DFT results

[r2SCAN+rVV10 shifted to the HSE06 gap] Cs3LaSm2Te6 in C2/m (remark: 4f levels left out): calculated energy difference ΔE (absorption onset minus band gap) = 0.67 eV, optical absorption edge at 10 μm⁻¹ (direct transitions only) = 2.76 eV, α at 589 nm (direct transitions only) = 0.00 per μm, theoretical maximum power conversion efficiency of a 0.5 μm thick solar cell from direct absorption = 7.0 %
[r2SCAN shifted to the HSE06 gap] Ag2MnGeS4 in Pna21: calculated energy difference ΔE (absorption onset minus band gap) = 0.13 eV, optical absorption edge at 10 μm⁻¹ (direct transitions only) = 3.14 eV, α at 589 nm (direct transitions only) = 0.00 per μm, theoretical maximum power conversion efficiency of a 0.5 μm thick solar cell from direct absorption = 13.1 %
[r2SCAN shifted to the HSE06 gap] PdRhF6 in R-3: calculated energy difference ΔE (absorption onset minus band gap) = 0.11 eV, optical absorption edge at 10 μm⁻¹ (direct transitions only) = 1.64 eV, α at 589 nm (direct transitions only) = 26 per μm, theoretical maximum power conversion efficiency of a 0.5 μm thick solar cell from direct absorption = 27.8 %
[r2SCAN+rVV10 shifted to the HSE06 gap] Na3Y3NpTe8 in R-3m: calculated energy difference ΔE (absorption onset minus band gap) = 0.49 eV, optical absorption edge at 10 μm⁻¹ (direct transitions only) = 1.93 eV, α at 589 nm (direct transitions only) = 11 per μm, theoretical maximum power conversion efficiency of a 0.5 μm thick solar cell from direct absorption = 19.3 %
[r2SCAN+rVV10 shifted to the HSE06 gap] CaSn4Te5 in Immm: calculated energy difference ΔE (absorption onset minus band gap) = 0.15 eV, optical absorption edge at 10 μm⁻¹ (direct transitions only) = 1.12 eV, α at 589 nm (direct transitions only) = 100 per μm, theoretical maximum power conversion efficiency of a 0.5 μm thick solar cell from direct absorption = 18.3 %
[r2SCAN+U shifted to the HSE06 gap] NaVO2 in C2/m: calculated energy difference ΔE (absorption onset minus band gap) = 0.56 eV, optical absorption edge at 10 μm⁻¹ (direct transitions only) = 3.03 eV, α at 589 nm (direct transitions only) = 0.00 per μm, theoretical maximum power conversion efficiency of a 0.5 μm thick solar cell from direct absorption = 3.2 %
[r2SCAN+U+rVV10 shifted to the HSE06 gap] CsCo2PdCl8 in R-3: calculated energy difference ΔE (absorption onset minus band gap) = 0.19 eV, optical absorption edge at 10 μm⁻¹ (direct transitions only) = 1.96 eV, α at 589 nm (direct transitions only) = 9.4 per μm, theoretical maximum power conversion efficiency of a 0.5 μm thick solar cell from direct absorption = 22.0 %
[r2SCAN+U shifted to the HSE06 gap] Pb2CeMnO6 in C2/m: calculated energy difference ΔE (absorption onset minus band gap) = 0.22 eV, optical absorption edge at 10 μm⁻¹ (direct transitions only) = 3.16 eV, α at 589 nm (direct transitions only) = 0.00 per μm, theoretical maximum power conversion efficiency of a 0.5 μm thick solar cell from direct absorption = 7.2 %
[r2SCAN+U+rVV10 shifted to the HSE06 gap] CsTiGeI6 in C2: calculated energy difference ΔE (absorption onset minus band gap) = 0.11 eV, optical absorption edge at 10 μm⁻¹ (direct transitions only) = 3.02 eV, α at 589 nm (direct transitions only) = 4.5 per μm, theoretical maximum power conversion efficiency of a 0.5 μm thick solar cell from direct absorption = 19.4 %
[r2SCAN+rVV10 shifted to the HSE06 gap] BiCdCl in Cm: calculated energy difference ΔE (absorption onset minus band gap) = 0.26 eV, optical absorption edge at 10 μm⁻¹ (direct transitions only) = 1.74 eV, α at 589 nm (direct transitions only) = 16 per μm, theoretical maximum power conversion efficiency of a 0.5 μm thick solar cell from direct absorption = 23.0 %
[r2SCAN+U+rVV10 shifted to the HSE06 gap] RbCoRuCl6 in C2: calculated energy difference ΔE (absorption onset minus band gap) = 0.12 eV, optical absorption edge at 10 μm⁻¹ (direct transitions only) = 3.70 eV, α at 589 nm (direct transitions only) = 0.00 per μm, theoretical maximum power conversion efficiency of a 0.5 μm thick solar cell from direct absorption = 9.5 %
[r2SCAN shifted to the HSE06 gap] K2Li2NpS4 in C2/m: calculated energy difference ΔE (absorption onset minus band gap) = 0.27 eV, optical absorption edge at 10 μm⁻¹ (direct transitions only) = 3.12 eV, α at 589 nm (direct transitions only) = 0.00 per μm, theoretical maximum power conversion efficiency of a 0.5 μm thick solar cell from direct absorption = 5.7 %
[r2SCAN+U shifted to the HSE06 gap] CaCoNpO6 in P-31c: calculated energy difference ΔE (absorption onset minus band gap) = 0.24 eV, optical absorption edge at 10 μm⁻¹ (direct transitions only) = 3.64 eV, α at 589 nm (direct transitions only) = 0.00 per μm, theoretical maximum power conversion efficiency of a 0.5 μm thick solar cell from direct absorption = 7.6 %
[r2SCAN+rVV10 shifted to the HSE06 gap] FrCuCm2S4 in Cmcm: calculated energy difference ΔE (absorption onset minus band gap) = 0.74 eV, optical absorption edge at 10 μm⁻¹ (direct transitions only) = 3.11 eV, α at 589 nm (direct transitions only) = 0.51 per μm, theoretical maximum power conversion efficiency of a 0.5 μm thick solar cell from direct absorption = 12.9 %
[r2SCAN+rVV10 shifted to the HSE06 gap] InTeBr in P21/c: calculated energy difference ΔE (absorption onset minus band gap) = 0.12 eV, optical absorption edge at 10 μm⁻¹ (direct transitions only) = 3.09 eV, α at 589 nm (direct transitions only) = 0.00 per μm, theoretical maximum power conversion efficiency of a 0.5 μm thick solar cell from direct absorption = 9.7 %
[r2SCAN+U shifted to the HSE06 gap] Ca3Fe4Mo6O24 in P-1: calculated energy difference ΔE (absorption onset minus band gap) = 0.21 eV, optical absorption edge at 10 μm⁻¹ (direct transitions only) = 4.18 eV, α at 589 nm (direct transitions only) = 5.2 per μm, theoretical maximum power conversion efficiency of a 0.5 μm thick solar cell from direct absorption = 22.5 %
[r2SCAN+rVV10 shifted to the HSE06 gap] RbTbZnTe3 in Cmcm (remark: 4f levels left out): calculated energy difference ΔE (absorption onset minus band gap) = 0.20 eV, optical absorption edge at 10 μm⁻¹ (direct transitions only) = 2.81 eV, α at 589 nm (direct transitions only) = 0.0086 per μm, theoretical maximum power conversion efficiency of a 0.5 μm thick solar cell from direct absorption = 15.4 %
[r2SCAN+rVV10 shifted to the HSE06 gap] HgCdTe2 in I-42d: calculated energy difference ΔE (absorption onset minus band gap) = 0.04 eV, optical absorption edge at 10 μm⁻¹ (direct transitions only) = 2.08 eV, α at 589 nm (direct transitions only) = 10 per μm, theoretical maximum power conversion efficiency of a 0.5 μm thick solar cell from direct absorption = 23.8 %
[r2SCAN shifted to the HSE06 gap] Na3Ce2NpS6 in C2/m: calculated energy difference ΔE (absorption onset minus band gap) = 0.18 eV, optical absorption edge at 10 μm⁻¹ (direct transitions only) = 2.89 eV, α at 589 nm (direct transitions only) = 0.00 per μm, theoretical maximum power conversion efficiency of a 0.5 μm thick solar cell from direct absorption = 15.8 %
[r2SCAN+rVV10 shifted to the HSE06 gap] ordered Mg0.5Cd0.5Te in Pm: calculated energy difference ΔE (absorption onset minus band gap) = 0.10 eV, optical absorption edge at 10 μm⁻¹ (direct transitions only) = 3.19 eV, α at 589 nm (direct transitions only) = 0.00 per μm, theoretical maximum power conversion efficiency of a 0.5 μm thick solar cell from direct absorption = 17.7 %
[r2SCAN shifted to the HSE06 gap+SOC] Cs4Na2BiAs in P-6m2: calculated energy difference ΔE (absorption onset minus band gap) = 0.49 eV, optical absorption edge at 10 μm⁻¹ (direct transitions only) = 1.44 eV, α at 589 nm (direct transitions only) = 31 per μm, theoretical maximum power conversion efficiency of a 0.5 μm thick solar cell from direct absorption = 4.8 %
[r2SCAN+rVV10 shifted to the HSE06 gap] K2Np3SnS8 in R3m: calculated energy difference ΔE (absorption onset minus band gap) = 0.01 eV, optical absorption edge at 10 μm⁻¹ (direct transitions only) = 2.40 eV, α at 589 nm (direct transitions only) = 3.8 per μm, theoretical maximum power conversion efficiency of a 0.5 μm thick solar cell from direct absorption = 22.7 %
[r2SCAN+rVV10 shifted to the HSE06 gap] BaAu2GeTe2S2 in C2: calculated energy difference ΔE (absorption onset minus band gap) = 0.22 eV, optical absorption edge at 10 μm⁻¹ (direct transitions only) = 2.18 eV, α at 589 nm (direct transitions only) = 9.1 per μm, theoretical maximum power conversion efficiency of a 0.5 μm thick solar cell from direct absorption = 26.4 %
[r2SCAN+rVV10 shifted to the HSE06 gap] Na3RuCl7 in Cm: calculated energy difference ΔE (absorption onset minus band gap) = 0.14 eV, optical absorption edge at 10 μm⁻¹ (direct transitions only) = 1.94 eV, α at 589 nm (direct transitions only) = 0.13 per μm, theoretical maximum power conversion efficiency of a 0.5 μm thick solar cell from direct absorption = 12.2 %